Simulation summary

At the DFT (PBE) level, monoclinic Ga7P4Sb3 in Cm, #8 (Cm ordered phase, 33% dissimilar pairs) shows an energy relative to the Cm order with 52% unlike pairs of 0.959 meV/atom.